Simulation summary

Compound & Symmetry & Method & κ-weighted median phonon MFP (r2SCAN, BTE, 300 K) [nm] & Four-phonon contribution to the total scattering rate of heat-carrying phonons at 300 K (BTE, r2SCAN) [%] \\
\hline
NiPtO3 & P21/c & DFT-r2SCAN & 93.1 & 2.8 \\